DFT results

baddeleyite (zirconia), substitutional Nb impurity at the Zr site adjacent to a Zr vacancy defect, most stable configuration of each charge state / DD-r2SCAN (remark: not checked against measurements) / lowest principal value of the force dipole tensor at defect charge q = -3, Fermi level at the top of the valence band (positive when it dilates the crystal) -2.4 eV / elastic dipole tensor, middle principal component, q = -3, EF at VBM, positive if the defect expands the lattice 0.3 eV / largest eigenvalue of the defect force-dipole tensor at charge -3, with the Fermi level at the valence band edge (positive when the defect expands the lattice) 13.6 eV
OH/H-terminated Si(100)-(2×1) (one of each per dimer, all OH on the same side of the dimer row), O atom (in a molecule with no bond to the surface; bonded to C; accepting an H bond from O) of intact adsorbed CF3COOH, surface concentration Γ = 0.85 nm⁻² / PBEsol ΔSCF on r2SCAN+rVV10 geometries (remark: not checked against measurements; the surface is metastable, as it has a lower form; at best metastable, as a reacted form is lower; less sure, as electrons probably drifted into a level that the hole pulls down) / EB(O 1s) − EB(O 1s, O bonded to C in CF3COOH gas) -2.12 eV
AlN (aluminum nitride), substitutional Hf impurity at the Al site adjacent to a substitutional Sc impurity at the Al site, charge 0, spin 1/2, about C1 symmetry, nucleus: Sc with 4 N at 2.05 to 2.11 Å, part of the defect and with the most spin / r2SCAN on HSE06 geometries / ∫(ρ↑ − ρ↓) dV over the atom's Voronoi cell 0.301 electrons
HfSiO4 (hafnium silicate) (I41/amd), substitutional B impurity at the Si site adjacent to a substitutional La impurity at the Hf site, most stable configuration of each charge state / r2SCAN (remark: not checked against measurements) / V_rel (q = 0) 12.0 Å3 / rate of change of formation energy with (001) in-plane biaxial tensile strain at charge 0 -165 meV/% / strain derivative of the defect formation energy for uniaxial stress along [100] (tensile strain positive), charge state 0, minimum over defect orientations -89 meV/% / rate of change of the formation energy with uniaxial-stress tensile strain along [100], q = 0, highest value over orientations -68 meV/%
non-crystalline Ga-Zn oxide of metal composition Ga:Zn = 5:1, Ga atom (bonded to 5 O; 3.51 Å from the defect) at an O vacancy holding one H (charge +1; as H on metal; the missing O was bonded to 3 Ga; nearest metals Ga at 1.9 Å, Ga at 2.0 Å, Ga at 2.3 Å, Ga at 3.4 Å and Ga at 3.4 Å) / HSE06 on r2SCAN geometries (remark: such values missed their lab check; a learned potential made the glass) / C_Q (e²qQ/h) of ⁷¹Ga 19.1 MHz
V_O near the SiO2/4H-SiC interface, polar (0001) and (000-1) faces, d = 3.1 Å into a-SiO2 from interface 1, 4H-SiC(0001) Si face / a-SiO2 / HISS (remark: one site in one model; shallow levels aren't counted) / most stable defect charge state at the valence-band edge of 4H-SiC 2 e / most stable charge state when EF lies at the CBM of 4H-SiC 0.00 e
InP (indium phosphide), substitutional Pd impurity at the In site, net magnetization 3 μB (q = 0), 2 μB (q = -1) / DD-r2SCAN (remark: the spin is unsure; such barriers missed their lab check, and real ones can be far lower) / electron capture barrier from Marcus theory (initial charge state 0) 0.50 eV / classical hole-capture energy barrier from the crossing of the configuration-coordinate curves, initial charge -1 0.70 eV / nonradiative hole capture barrier in the Marcus approximation, charge state -1 before capture 0.51 eV
NH/Rh(100), simulation cell of 1.16 nm² in the surface plane / r2SCAN+rVV10//rev-vdW-DF2 (remark: the surface itself rearranges; lies above a mixture of thinner and denser layers in rev-vdW-DF2) / average formation energy per adsorbed species at 10.3 per square nanometre, relative to NH3 and H2 in the gas phase 0.23 eV